Calculated properties

| Crystal | System | Functional | Remark | log10 K_assoc at T = 25 °C |
|---|---|---|---|---|
| aqueous-phase ligand exchange [Ag(H2O)5]⁺ + CH2N5⁻ → [Ag(CH2N5)(H2O)] + 4 H2O | ligand, in any protonation state: 5-aminotetrazolate | r²SCAN-D4/SMD//B3LYP-D4 with no outer waters | the same calculation in ωB97M-V/SMD missed its lab check; the method's mean absolute error on like measurements is 8.8 log units; a structure keeps a stray imaginary mode | 9.7 |
| aqueous equilibrium [AgCl2]⁻ + Cl⁻ ⇌ [AgCl3]²⁻ | - | r²SCAN-D4/SMD//B3LYP-D4 with no outer waters | the same calculation in ωB97M-V/SMD missed its lab check; the method's mean absolute error on like measurements is 8.8 log units | -0.2 |
| displacement of one H2O from [Co(H2O)6]²⁺(aq) by C2H3O2⁻(aq) to form [Co(C2H3O2)(H2O)5]⁺(aq) | ligand, in any protonation state: acetate | PBE0-D3(BJ)/SMD//B3LYP-D4 with no outer waters | the same calculation in ωB97M-V/SMD missed its lab check; the method's mean absolute error on like measurements is 8.8 log units | 7.7 |
| [Fe(C2H3N3)(H2O)5]³⁺(aq) + C2H3N3(aq) ⇌ [Fe(C2H3N3)2(H2O)4]³⁺(aq) + H2O | ligand, in any protonation state: 1,2,4-triazole | ωB97M-V/C-PCM//B3LYP-D4 with no outer waters | the same calculation in ωB97M-V/SMD missed its lab check | 4.6 |